We ran r2SCAN on the (010) facet of CsBF4 in #62 (slab thickness = 8.7 Å) and found that its γ_surf is 0.17 J m⁻².
When Pd2Au16In9 in #8 (middle dopant pair) is calculated with r2SCAN+SOC, the density of states N(E) averaged over approximately E_F ± 0.4 eV is 0.315 states/eV per atom.